Simulation summary

GaP (F-43m) at a substitutional Mg doping level of 3.9×10²⁰ cm⁻³ (Ga-site dopant fraction x = 1.56%), neutral dopants on a regular lattice, r2SCAN cell of the dopant-free crystal, SOC off by LAK on r2SCAN geometries (remark: not checked against measurements) => energy separation of the L valley from the lowest conduction band minimum in the undoped crystal 0.229 eV, doping-induced shift of the L valley relative to the conduction band edge -0.002 eV, Γ-valley energy relative to the conduction band minimum in the undoped host 0.660 eV, Gamma-valley energy shift with respect to the CB edge due to doping -0.012 eV
GaSb (F-43m) at a substitutional S doping level of 5.5×10²⁰ cm⁻³ (Sb-site dopant fraction x = 3.12%), periodically repeated neutral impurity, at the pure host's r2SCAN+rVV10 lattice constants, SOC not included by r2SCAN (remark: not checked against measurements) => energy separation of the L valley from the lowest conduction band minimum in the undoped crystal 0.194 eV, doping-induced shift of the L valley relative to the conduction band edge 0.080 eV, position of the conduction band's Δ minimum (k = 0.81 ΓX) with respect to E_c before doping 0.557 eV, change from undoped to doped in the band-edge-referenced energy of the conduction valley 0.81 of the way from the zone centre to X 0.144 eV
AlSb:C (F-43m, [C] = 1.1×10²¹ cm⁻³, 6.25% of the Sb sublattice), periodically repeated neutral impurity, at the pure host's r2SCAN+rVV10 lattice constants, SOC not included by r2SCAN (remark: not checked against measurements) => energy separation of the L valley from the lowest conduction band minimum in the undoped crystal 0.229 eV, Γ-valley energy relative to the conduction band minimum in the undoped host 0.626 eV
AlSb:S (F-43m, [S] = 1.1×10²¹ cm⁻³, 6.25% of the Sb sublattice), periodically repeated neutral impurity, at the pure host's r2SCAN+rVV10 lattice constants, SOC not included by r2SCAN (remark: not checked against measurements; its carriers are neither clearly free nor bound) => energy separation of the L valley from the lowest conduction band minimum in the undoped crystal 0.229 eV, Γ-valley energy relative to the conduction band minimum in the undoped host 0.626 eV
GaAs (F-43m) at a substitutional Ca doping level of 3.4×10²⁰ cm⁻³ (Ga-site dopant fraction x = 1.56%), neutral dopants on a regular lattice, r2SCAN cell of the dopant-free crystal, SOC off by LAK on r2SCAN geometries (remark: not checked against measurements) => energy separation of the L valley from the lowest conduction band minimum in the undoped crystal 0.271 eV, doping-induced shift of the L valley relative to the conduction band edge 0.006 eV
GaP:Ge (F-43m, [Ge] = 1.5×10²¹ cm⁻³, 6.25% of the Ga sublattice), neutral dopants on a regular lattice, r2SCAN cell of the dopant-free crystal, SOC off by LAK on r2SCAN geometries (remark: not checked against measurements; its carriers are neither clearly free nor bound) => energy separation of the L valley from the lowest conduction band minimum in the undoped crystal 0.234 eV, Γ-valley energy relative to the conduction band minimum in the undoped host 0.657 eV
GaSb:Si (F-43m, [Si] = 1.1×10²¹ cm⁻³, 6.25% of the Ga sublattice), periodically repeated neutral impurity, at the pure host's r2SCAN+rVV10 lattice constants, SOC not included by HSE06 on r2SCAN geometries (remark: not checked against measurements) => energy separation of the L valley from the lowest conduction band minimum in the undoped crystal 0.178 eV, doping-induced shift of the L valley relative to the conduction band edge 0.065 eV, position of the conduction band's Δ minimum (k = 0.81 ΓX) with respect to E_c before doping 0.527 eV, change from undoped to doped in the band-edge-referenced energy of the conduction valley 0.81 of the way from the zone centre to X 0.071 eV